Formula; Space group; System; Method; Remark; Result
orthorhombic Cu2HgPbS2Se2; Fmm2, No. 42; -; DFT (PBEsol); -; DOS within ~0.2 eV of E_F 0.296 states/eV per atom
rhombohedral europium nickel antimonide EuNi4Sb2; R-3m, No. 166; -; DFT (PBEsol); -; "DOS within ~0.2 eV of E_F 1.091 states/eV per atom; spin polarisation of the electronic states near the Fermi level 47.13 %; maximum site-projected spin moment 6.771 μ_B"
hexagonal intermetallic YRu; P6_3/mmc, No. 194; -; WC; -; "DOS within ~0.2 eV of E_F 0.414 states/eV per atom; mean magnitude of the group velocity on the Fermi surface 6.740 10⁵ m/s; ΔE relative to the CsCl-type structure 47.09 meV atom⁻¹"
trigonal Hf2S2Se4V; P-3m1, No. 164; -1.6% axial strain in the [0001] direction; r²SCAN+rVV10; -; "DOS within ~0.2 eV of E_F 0.249 states/eV per atom; spin polarisation of the electronic states near the Fermi level 76.16 %; maximum site-projected spin moment 1.440 μ_B; strain energy E_s 0.706 meV atom⁻¹; uniaxial stress (tension positive) -0.610 GPa"
tetragonal ytterbium nickel arsenide YbNi2As2; I4/mmm, No. 139; +1% isotropic strain within the (100) plane; DFT (PBEsol); doubtful: the average over energy may be far from the value at the Fermi level itself, and can even change the other way; DOS within ~0.2 eV of E_F 0.972 states/eV per atom
CrB-type YSi; Cmcm; +0.75% shear strain between [001] and [010]; DFT (PBEsol); -; "DOS within ~0.2 eV of E_F 0.531 states/eV per atom; mean magnitude of the group velocity on the Fermi surface 4.296 10⁵ m/s; strain energy E_s 0.197 meV atom⁻¹; shear stress τ 0.386 GPa"
Fe2IrAl3; P4/mmm; -; PBEsol+SOC; -; "DOS within ~0.2 eV of E_F 0.671 states/eV per atom; maximum site-projected spin moment 0.625 μ_B; highest atom-resolved orbital moment m_L in absolute value 0.041 μ_B"
cubic Al; Im-3m, No. 229; 2.5 GPa; DFT (r2SCAN); -; "DOS within ~0.2 eV of E_F 0.377 states/eV per atom; mean magnitude of the group velocity on the Fermi surface 16.60 10⁵ m/s"
trigonal BInP2; P3m1, No. 156; -0.75% isotropic strain within the (0001) plane; DFT (r2SCAN); -; "DOS within ~0.2 eV of E_F 0.112 states/eV per atom; strain energy E_s 1.308 meV atom⁻¹; average in-plane stress (σ_xx + σ_yy)/2 (tensile > 0) -1.325 GPa"
trigonal Hf3SSeTe4; P3m1, No. 156; 2 GPa; HSE06+D3(BJ); -; DOS within ~0.2 eV of E_F 0.113 states/eV per atom
β-Si2U; P6/mmm, No. 191; +2% isotropic strain within the (10-10) plane; DFT (r2SCAN); -; "DOS within ~0.2 eV of E_F 0.825 states/eV per atom; mean magnitude of the group velocity on the Fermi surface 3.260 10⁵ m/s; spin polarisation of the electronic states near the Fermi level 31.24 %; maximum site-projected spin moment 2.189 μ_B; strain energy E_s -12.47 meV atom⁻¹; average in-plane stress (σ_xx + σ_yy)/2 (tensile > 0) 2.121 GPa"
orthorhombic intermetallic Rh3Co4Ni; Pmm2, No. 25; -; mBEEF; -; "DOS within ~0.2 eV of E_F 0.861 states/eV per atom; spin polarisation of the electronic states near the Fermi level -28.13 %; maximum site-projected spin moment 2.045 μ_B"
monoclinic intermetallic RhNiCu5; Cm, No. 8; -; DFT (r2SCAN); -; "DOS within ~0.2 eV of E_F 0.517 states/eV per atom; spin polarisation of the electronic states near the Fermi level -4.94 %; maximum site-projected spin moment 0.491 μ_B"
Ce2AgAuSi2; P3m1; -; mBEEF; doubtful: the run may have ended in a false, metastable or unconverged electronic or spin state; "DOS within ~0.2 eV of E_F 1.616 states/eV per atom; spin polarisation of the electronic states near the Fermi level 95.35 %; maximum site-projected spin moment 0.892 μ_B"
cubic scandium palladium antimonide ScPd2Sb; Fm-3m, No. 225; -; rSCAN; -; "DOS within ~0.2 eV of E_F 0.310 states/eV per atom; mean magnitude of the group velocity on the Fermi surface 4.828 10⁵ m/s"
tetragonal intermetallic In6GaBi; P4/mmm, No. 123; +1.5% isotropic strain within the (100) plane; DFT (r2SCAN); -; "DOS within ~0.2 eV of E_F 0.431 states/eV per atom; average in-plane stress (σ_xx + σ_yy)/2 (tensile > 0) 0.567 GPa"